DFT results

r2SCAN ΔSCF predicts that the (O_C–S_C) defect complex in 4H-SiC (P6₃mc) (4H polytype, charge +2, on the C site with 4 Si at 1.89 Å, atom: S with 4 Si at 2.17 to 2.46 Å and 1 O at 2.75 Å, part of the defect) (remark: such values missed their lab check, which had only other elements) has a core-level S 2p binding-energy shift (relative to S on C's site at charge +2) of -0.53 eV, an initial-state part of the S 2p shift (relative to S on C's site at charge +2) of -0.49 eV and a final-state (screening) part of the S 2p shift (relative to S on C's site at charge +2) of -0.04 eV.